Calculated properties

When a (001)-oriented surface of TaAs$_{2}$ (space group I4/mmm) (8.5 Å slab) is calculated with MS1 (remark: doubtful: it includes the strain energy of another functional's geometry), the surface energy is 0.65 J/m².
We ran optB86b-vdW on Sr$_{3}$Cu$_{4}$As$_{4}$ (space group P-3m1) and found that its density of states within about 0.4 eV of the Fermi level is 0.374 states/eV per atom.
When the (001) surface of HfTi4C2N3 (space group C2/m) (19.3 Å film) is calculated with HSE06, the work function is 3.67 eV.
When Sc$_{4}$Sb$_{3}$S (space group Cmmm) is calculated with LAK (remark: doubtful: it includes the strain energy of another functional's geometry), the energy of formation is -1.13 eV per atom.
We ran HSE06 on a (110)-oriented surface of ordered Mg$_{0.5}$Zn$_{0.5}$Sc (space group P4mm) (4.4 Å slab) and found that its theoretical band gap is 0.00 eV.
When a (110)-oriented surface of VMo (space group Pm-3m) (10.7 Å slab) is calculated with HISS+SOC, the theoretical band gap is 0.00 eV.
We ran OFR2 on a substitutional Pt impurity at the Ni site (Pt$_{Ni}$) in Ni$_{2}$Si$_{3}$ (space group P6$_{3}$/mmc) (on 1 of 12 sublattice sites) and found that its density of states within about 0.4 eV of the Fermi level is 0.275 states/eV per atom.
When CaPd4Ga2Al (space group R-3m) is calculated with PBEsol, the volume is 16.4 Å³ per atom.